Crystal; Case; Theory; Remark; Result
hydroxylated α-Al2O3(1-102), with 4.1 terminal OH and 4.1 bridging OH per nm²; "surface O atom (bonded to 2 H and Al; donating an H bond to Cl; 0.2 Å above the adsorbate-free surface's top heavy atom) beside intact adsorbed HfCl4, coverage 0.82 per nm²"; PBEsol ΔSCF on r²SCAN+rVV10 geometries; "its lab check passed, but had no case like this; a bond of the surface opens"; "core-level O 1s binding energy (from the vacuum level of the adsorbate-free surface, calibrated to one measured line) 539.04 eV; core-level O 1s binding-energy shift (relative to the substrate's own line) 3.18 eV"
hydroxylated (001) surface of monoclinic HfO2 with 7.6 bridging OH groups per nm²; "surface O atom (bonded to H and 2 Hf; accepting an H bond from O; 0.2 Å below the adsorbate-free surface's top heavy atom) beside reacted HCl (split into Cl (on Hf) and H (on O)), θ = 0.95 nm⁻²"; r²SCAN ΔSCF on r²SCAN+rVV10 geometries; "its lab check passed, but had no case like this; other products may be lower"; "core-level O 1s binding energy (from the vacuum level of the adsorbate-free surface, calibrated to one measured line) 537.04 eV; core-level O 1s binding-energy shift (relative to the substrate's own line) 1.73 eV; initial-state part of the O 1s shift (relative to the substrate's own line) 0.77 eV; final-state (screening) part of the O 1s shift (relative to the substrate's own line) 0.96 eV"
TiO2(001) (anatase, hydroxylated, terminal OH at 4.7 nm⁻²); "surface O atom (bonded to 2 Ti, and to O of the adsorbate; 2.0 Å below the adsorbate-free surface's top heavy atom) beside adsorbed atomic O, θ = 0.78 nm⁻²"; r²SCAN ΔSCF on r²SCAN+rVV10 geometries; "the real surface's full reconstruction is left out; a bond of the surface opens; less sure, as electrons probably drifted into a level that the hole pulls down"; "core-level O 1s binding energy (from the vacuum level of the adsorbate-free surface, calibrated to one measured line) 537.81 eV; core-level O 1s binding-energy shift (relative to the substrate's own line) 2.15 eV; final-state (screening) part of the O 1s shift (relative to the substrate's own line) 0.41 eV"
W(110) slab with a p(2×1) array of O adatoms in threefold-coordinated hollows (½ monolayer); "O atom (in C5MoO5; bonded to C; one of 5 alike) of reacted Mo(CO)6 (split into C5MoO5 (on O) and CO (on W)), θ = 0.88 nm⁻²"; r²SCAN ΔSCF on r²SCAN+rVV10 geometries; "its lab check passed, but had no case like this; other products may be lower"; core-level O 1s binding energy (from the Fermi level, calibrated to one measured line) 532.52 eV
hydroxylated α-cristobalite SiO2(101) (single silanols, 4.9 OH/nm²); "surface O atom (bonded to Si, and to Mo of the adsorbate; 0.2 Å below the adsorbate-free surface's top heavy atom) beside the adsorbed product of the step O-Mo(NtBu)2(NMe2)* + H2O → O-Mo(NtBu)(NHtBu)(NMe2)(OH)* (earlier: Mo(NtBu)2(NMe2)2 binds at O-H and loses NMe2 as HNMe2), θ = 0.61 nm⁻²"; r²SCAN ΔSCF on r²SCAN+rVV10 geometries; "its lab check passed, but had no case like this; the product may have lower forms"; "core-level O 1s binding energy (from the vacuum level of the adsorbate-free surface, calibrated to one measured line) 536.63 eV; core-level O 1s binding-energy shift (relative to the substrate's own line) -1.34 eV; initial-state part of the O 1s shift (relative to the substrate's own line) -0.32 eV; final-state (screening) part of the O 1s shift (relative to the substrate's own line) -1.02 eV"
hydroxylated monoclinic ZrO2(-111), with 4.5 bridging OH per nm²; "surface O atom (bonded to H and Zr, and to Sn of the adsorbate; accepting an H bond from O; 0.4 Å above the adsorbate-free surface's top heavy atom) beside intact adsorbed Sn(NMe2)4, coverage 0.75 per nm²"; HSE06 ΔSCF on r²SCAN+rVV10 geometries; "its lab check passed, but had no case like this; a bond of the surface opens"; "core-level O 1s binding energy (from the vacuum level of the adsorbate-free surface, calibrated to one measured line) 536.07 eV; core-level O 1s binding-energy shift (relative to the substrate's own line) 1.43 eV"
pristine GaN (10-10) facet; "O atom (bonded to H and C; donating an H bond to N) of intact adsorbed HCOOH, θ = 1.01 nm⁻²"; PBEsol ΔSCF on r²SCAN+rVV10 geometries; "its lab check passed, but had no case like this; at best metastable, as a reacted form is lower"; core-level O 1s binding energy (from the vacuum level of the adsorbate-free surface, calibrated to one measured line) 536.92 eV
(0001)-oriented hexagonal La2O3 with a hydroxylated surface carrying 10.0 OH sites per nm²; "O atom (in C7H12NOZr; bonded to H and Zr; accepting 2 H bonds from O) of the adsorbed product of the step O-Zr(C5H5)(NMe2)2* + H2O → O-Zr(C5H5)(NMe2)(OH)* + HNMe2 (earlier: ZrCp(NMe2)3 binds at O-H and loses NMe2 as HNMe2), θ = 0.83 nm⁻²"; PBEsol ΔSCF on r²SCAN+rVV10 geometries; "its lab check passed, but had no case like this; one of several forms of this termination; the surface is metastable, as it has a lower form; the product may have lower forms; a little less sure, as it converged slowly"; core-level O 1s binding energy (from the vacuum level of the adsorbate-free surface, calibrated to one measured line) 534.62 eV
Cl/Si(100)-(2×1) (1 ML, one Cl per dimer atom); "O atom (in C4H11O3P; bonded to H and P; donating an H bond to Cl; one of 2 alike) of reacted BuPO3H2 (bonded to the surface, from which Cl came loose), θ = 0.42 nm⁻²"; r²SCAN ΔSCF on r²SCAN+rVV10 geometries; "its lab check passed, but had no case like this; other products may be lower"; core-level O 1s binding energy (from the vacuum level of the adsorbate-free surface, calibrated to one measured line) 539.00 eV
bare w-ZnO(10-10); "O atom (in CHO2; bonded to C, and to Zn of the surface; one of 2 alike) of reacted HCOOH (split into CHO2 (on Zn) and H (on O)), θ = 0.75 nm⁻²"; r²SCAN ΔSCF on r²SCAN+rVV10 geometries; other products may be lower; "core-level O 1s binding energy (from the vacuum level of the adsorbate-free surface, calibrated to one measured line) 537.33 eV; core-level O 1s binding-energy shift (relative to the substrate's own line) 1.86 eV; initial-state part of the O 1s shift (relative to the substrate's own line) 0.37 eV; final-state (screening) part of the O 1s shift (relative to the substrate's own line) 1.49 eV"
bare bixbyite In2O3(111); "O atom (in HO2; bonded to O, and to 2 In of the surface) of reacted H2O2 (split into HO2 (on In) and H (on O)), coverage 0.56 per nm²"; r²SCAN ΔSCF on r²SCAN+rVV10 geometries; "other products may be lower; less sure, as electrons probably drifted into a level that the hole pulls down"; "core-level O 1s binding energy (from the vacuum level of the adsorbate-free surface, calibrated to one measured line) 537.28 eV; core-level O 1s binding-energy shift (relative to the substrate's own line) 2.34 eV; final-state (screening) part of the O 1s shift (relative to the substrate's own line) 0.88 eV"
Si0.5Ge0.5(100) with Si–OH and Ge–H on every dimer, alternating sides along the dimer row; "surface O atom (bonded to Si and Ge; 1.3 Å below the adsorbate-free surface's top heavy atom) beside reacted F2 (split into 2 × F (on Si)), θ = 0.82 nm⁻²"; r²SCAN ΔSCF on r²SCAN+rVV10 geometries; "one random arrangement of the alloy; other products may be lower"; core-level O 1s binding energy (from the vacuum level of the adsorbate-free surface, calibrated to one measured line) 535.21 eV